Simulation summary

* AuInSb2 (P-4m2): DFT (PBE) θ_D^el 102.7 K
* In2Pb (Fm-3m), constrained to the Mg2Pb lattice: SCAN ⟨v_F⟩ 10.33 10⁵ m/s